First-principles data

the first transition state in the aqueous cleavage of the In-As bond of In(OH)2(H2O)-AsH2 (a cluster model of InAs) by HF, 2 further explicit waters, etchant at 1 mol/L, a path on which the metal first binds the new group; at this point: In-F forms
functional: ωB97M-V/SMD//B3LYP-D4
Wiberg bond index of the In–As bond to the leaving group: 0.99
central In atomic charge (IAO): 1.32 e
IAO partial charge of the leaving arsenic atom: -0.11 e
Wiberg bond order of the In–F bond being formed: 0.14